{"formula": "SiCl₄(ads) → SiCl₃(ads) + Cl(ads) on Mo₃Si(110) (Si termination, N precoverage 11.8 nm⁻²)", "case": "surface cell area 1.35 nm²", "xc": "RPBE//rev-vdW-DF2", "remark": "the surface itself rearranges; the layer rearranges into a lower form than its reference; the layer has a lower arrangement that the search missed; counts from the reactant's rearranged layer; may include a further rebuilding of the surface; the reactant is unbound in this method, so this means little", "activation barrier from the adsorbed reactant [eV]": 0.67}
{"formula": "gaseous Ni(NH2)", "case": "name: amidonickel", "xc": "binary-encounter-Bethe (BEB) theory on G0W0 levels//ωB97X-D3(BJ)", "remark": "not checked against measurements", "peak total electron-impact ionization cross section [Å²]": 7.90, "electron energy at the peak of the ionization cross section [eV]": 94}
{"formula": "interstitial hydrogen near the interface between Al₂O₃ and Si(001)", "case": "Δz = 3.7 Å into Si from interface 1 (top (001) face, Si against Al₂O₃), 2 Si bonded in the +1 state, 1 Si in the -1 state", "xc": "DFT-r2SCAN", "remark": "one site in one model; the same calculation in HSE06 missed its lab check", "transition level above valence band of Si (0/-1) [eV]": 0.67}
{"formula": "bare 4H-SiC(11-20)", "case": "C atom (in CH3In; bonded to 3 H and In) of reacted InMe3 (split into CH3In (on C and Si), CH3 (on Si) and CH3 (on C)), coverage 0.93 per nm²", "xc": "PBEsol ΔSCF on r2SCAN+rVV10 geometries", "remark": "not checked against measurements; other products may be lower", "core-level C 1s binding-energy shift (relative to C bonded to 3 H and In in gaseous InMe3) [eV]": -0.54}
{"formula": "shorted capacitor of tetragonal (P42/nmc) HfO2 (100) between O-ended RuO2(100) electrodes", "case": "8 cation planes thick, clamped to the polar phase's lattice, pseudocubic indices, fourfold axis in the plane along the polar phase's long axis, rutile RuO2 strained to fit the film, abrupt single-domain model", "xc": "LDA on r2SCAN+rVV10 geometries", "remark": "not checked against measurements; the film's middle turned polar; an electrode reconstructed", "out-of-plane electric field in the film (magnitude) [MV/cm]": 0.4}
{"formula": "elementary step Ru(C2H5)Cp(CO)2* → Ru(CH3CH)Cp(CO)2* + H* on the Ru(0001) surface precovered with 5.0 C₂H₅ species per nm²", "case": "surface cell area 1.59 nm²", "xc": "rev-vdW-DF2", "remark": "this method missed its lab check on clean surfaces' barriers; the layer rearranges into a higher form than its reference, and a lower one may exist; the search may have missed a lower arrangement of the layer; it binds differently on the clean surface", "energy of the transition state less that on the clean surface, both relative to the gas [eV]": 1.98}
{"formula": "F-covered Si₀.₅Ge₀.₅(100) surface (2×1, 1 F on each dimer atom)", "case": "etch step (*Ge)(*Si)(*SiF)GeF + HF(g) → (*Ge)(*Si)GeF2 + *SiHF (HF breaking the Ge-Si dimer bond), reacting Ge (pre-reaction bonds Ge–F 1.75, Ge–Si 2.40/2.47, Ge–Ge 2.44 Å), 2.47 Å bond broken, 1.22 nm² slab cell", "xc": "HSE06-D3(BJ)//r2SCAN+rVV10", "remark": "r2SCAN+rVV10 missed its lab check on barriers; one random arrangement of the alloy", "activation barrier (from the adsorbed state) [eV]": 1.72, "transition-state energy (relative to the separated reactants) [eV]": 1.25, "reverse barrier [eV]": 1.88}
{"formula": "H interstitial in amorphous In-Sn-O (In:Sn = 9:1)", "case": "sample-averaged value", "xc": "DD-PBE0", "remark": "a learned potential made the glass; the activation energy is too high, to judge by measurements on In-Ga-Zn oxides", "long-range migration barrier from the deepest site (charge +1) [eV]": 1.24}
{"formula": "monoclinic ZrO2", "sg": "P21/c", "case": "Te on O's site, charge +1, spin 1/2, on the O site with 3 Zr at a mean 2.09 Å, about C1 symmetry, nucleus: Zr with 6 O at 2.04 to 2.31 Å and 1 Te at 2.71 Å, 2.71 Å from the atom with the most spin", "xc": "r2SCAN on HSE06 geometries", "remark": "this charge is never the stable one; the isotropic part lacks core polarization; in a test radical the isotropic part was over 25% off the all-electron value", "axial ⁹¹Zr hyperfine coupling b (A∥ = a + 2b) [MHz]": -13.7}
{"formula": "Wulff shape of polar orthorhombic (Pca21) Hf0.5Zr0.5O2", "case": "polar axis c, with water at a chemical potential of -1.5 eV from a free molecule's energy at 0 K, built from the faces (001), (010), (011), (100), (101), (110), (111)", "xc": "r2SCAN+rVV10", "remark": "not checked against measurements", "area share of the (010) faces [%]": 6}
{"formula": "O-deficient antipolar orthorhombic (Pbca) ZrO₂ with 3.12% of the O sites vacant, uncompensated", "case": "pseudomorphic to the polar phase's (001) plane biaxially strained by 0%, adopting its own minimum-energy orientation, Zr₃₂O₆₂ cell", "xc": "DFT-r2SCAN", "remark": "not checked against measurements", "energy relative to the polar Pca21 film [meV per formula unit]": -12.3}
{"formula": "vacuum-separated HfO₂ (101) slab containing 6 cation planes and constructed from the tetragonal structure (space group P42/nmc)", "case": "3.6 × 3.6 × 5.2 Å cell setting, bare surfaces, 2 Hf replaced by In in the topmost cation layer and 1 O removed from the slab per 45 Å² cell", "xc": "r2SCAN+rVV10", "remark": "this method missed its lab check; includes the doped film's leaving its phase; the doped film is only metastable with the dopants in the middle; includes a rearrangement of a face with the dopants in the middle", "segregation energy from the film's middle (negative if favorable) [eV per In]": -1.097}